1. trigonal As₂Ga₂InP (No. 156), (112̄0) slab, 10.3 Å thick: RPBE ionization potential 4.92 eV
2. wolframite InTaO4 (P2/c), (001) surface, 5.2 Å film: PBEsol ionization potential 6.94 eV
3. chalcopyrite copper aluminum ditelluride, (110) slab, 10.8 Å thick: PBE ionization potential 5.04 eV
4. monoclinic Pb₄S₂SeTe (No. 12), (100) slab, 21.1 Å thick: HSE06@PBE ionization potential 5.36 eV
5. tetragonal BiLaOTe₂ (No. 129), (110) slab, 8.5 Å thick: r2SCAN ionization potential 4.54 eV
6. AsGa₂P, thin (100)-oriented layer, ~8 Å slab cut parallel to the {11-20} planes of the hexagonal parent structure: PBE ionization potential 5.35 eV
7. In3GaAs2Sb2 (Cm), (010) surface, 8.8 Å film: HSE06 ionization potential 5.11 eV
8. tetragonal rutile tin dioxide, (001) slab, 8.0 Å thick: WC ionization potential 6.38 eV [experiment: SnO2 (P42/mnm): ionisation energy 8.6 eV]